Simulation summary

compound & symmetry & case & expt. & functional & remark & result \\
\hline
ZnO & P63mc & - & ZnO (adamantine, P63mc): band gap = 3.3 eV (300 K) & r2SCAN meta-GGA & - & calculated electronic band gap 1.17 eV \\
PtSiS & P2$_1$3, #198 & temperature: 300 & - & Boltzmann equation in PET-MAD, on a structure that the potential relaxed and DFT didn't & - & wave-like tunneling fraction of κ$_L$ at room temperature from the Boltzmann transport equation with a machine learning potential 0.20 %; relative contribution of four-phonon processes to the scattering of heat-carrying modes at room temperature, from the Boltzmann transport equation with a machine-learned potential 4.9 %; mean free path above which phonons carry half of the heat at room temperature (Boltzmann transport, machine-learned potential) 228.1 nm; a-axis lattice thermal conductivity at room temperature (BTE, machine-learned potential) 41.11 W/(m K); κ$_L$ along b at room temperature (BTE, MLIP) 41.11 W/(m K); lattice thermal conductivity along the c axis at room temperature (BTE, MLIP) 41.11 W/(m K) \\
CoLaCaN$_2$ & Pnma, #62 & - & - & r2SCAN meta-GGA & - & mean atomic volume 16.6 Å³ per atom \\
Sn$_2$CdMgP$_4$(121) slab & I$\bar{4}$, #82 & - & - & r2SCAN+rVV10 & - & E$_{surf}$ 0.95 J/m² \\
HgSi$_2$O$_5$ & P4/ncc, #130 & - & - & r2SCAN meta-GGA & - & calculated electronic band gap 3.75 eV \\
bismuth triborate & P2$_1$, #4 & - & BiB3O6 (C2): density = 4.9 g/cm³ & r2SCAN meta-GGA & - & mass density 6.31 g/cm^3; decomposition energy ΔE$_d$ (compound minus competing phases) 16 meV/atom; cohesive energy E$_c$ 6.08 eV/atom \\
magnesium orthostannate & Cmmm, #65 & - & - & r2SCAN meta-GGA & - & bulk modulus B$_0$ 114 GPa \\
OsIr$_3$P$_3$Te$_3$Se$_2$ & R3, #146 & - & - & r2SCAN+rVV10 & - & mean atomic volume 18.3 Å³ per atom \\
stannite Cu2CdSiTe4 & I-42m & temperature: 300 & - & r2SCAN meta-GGA & - & r2SCAN BTE lattice thermal conductivity along c at room temperature 4.21 W/(m K) \\
La2InO2 & I4/mmm & - & - & r2SCAN meta-GGA & - & bulk modulus B$_0$ 56 GPa \\
AgBS$_2$ & I$\bar{4}$2d, #122 & - & - & r2SCAN meta-GGA & - & static dielectric constant κ 9.4 \\
orthorhombic perovskite calcium iridate(010) slab & - & - & - & r2SCAN meta-GGA & - & E$_{surf}$ 1.42 J/m² \\
CuHgZnGaTe4 & I-4 & temperature: 900, bands: hse06, carriers: holes, doping: 19 & - & AMSET without the carriers' screening of phonons (r2SCAN's bands fitted to HSE06's, with spin-orbit coupling) & - & p-type Seebeck coefficient S (10¹⁹ cm⁻³, 900 K, AMSET) 412 μV K⁻¹; maximum p-type power factor at 900 K from AMSET 21.1 μW/(cm K²); doping-optimised p-type AMSET power factor along the most favourable axis at 900 K 21.2 μW/(cm K²); AMSET p-type PF_best/PF_worst at 900 K and the optimal doping for the best axis 1.0; p-type zT_max at 900 K for an assumed κ$_{lat}$ 1.01 \\
Al$_3$MgNOF$_{12}$ & Cm, #8 & - & - & r2SCAN+rVV10 & - & total magnetic moment per atom 0.00 μB/atom \\
Rb2TaNbO6 & R3m & - & - & r2SCAN meta-GGA & - & mean atomic volume 13.5 Å³ per atom \\
HgSn4 & P6/mmm & (10-11) surface & - & r2SCAN meta-GGA & perhaps lowered by a distortion & E$_{surf}$ 0.39 J/m² \\